- SiCl3-adsorbed α-cristobalite SiO2 (101) surface, 4.9 single silanol groups/nm², associative (non-dissociative) adsorption at 0.61 nm⁻²: r2SCAN+rVV10 minimum H-bond length, surface O-H···Cl (H···acceptor distance) 2.50 Å, largest change in silicon-chlorine bond length on adsorption 0.033 Å
- iPrOH adsorbed on hydroxylated α-Al2O3(0001), with 15.3 bridging OH per nm², associative (non-dissociative) adsorption at 0.73 nm⁻²: r2SCAN+rVV10 shortest hydrogen bond (O-H···O), adsorbate H to acceptor 1.63 Å, largest change in oxygen-hydrogen bond length on adsorption 0.036 Å, largest C-C bond length change upon adsorption 0.010 Å
- ClF3 on β-Si3N4(0001) (6.0 F/nm², 6.0 NH/nm²), associative (non-dissociative) adsorption at 0.67 nm⁻²: r2SCAN+rVV10 minimum H-bond length, surface N-H···F (H···acceptor distance) 2.16 Å, largest change in chlorine-fluorine bond length on adsorption 0.049 Å
- Si(nPr)(OMe)3 adsorbed on Si(100)-(2×1), with one OH and one H on each dimer, and every OH on the same side of the row, associative (non-dissociative) adsorption at 0.42 nm⁻²: r2SCAN+rVV10 closest H···O hydrogen-bonding contact, surface O-H as donor 1.72 Å, largest change in silicon-oxygen bond length on adsorption 0.019 Å, largest change in carbon-oxygen bond length on adsorption 0.017 Å